| formula | space group | system | functional | computed band gap [eV] |
|---|---|---|---|---|
| Al1 Ge3 Ni4 | No. 229 | - | PBEsol+DMFT | 0.00 |
| gamma-caesium lead triiodide | No. 62 | -0.5% biaxial strain parallel to (001) | DD-RSH-CAM | 3.81 |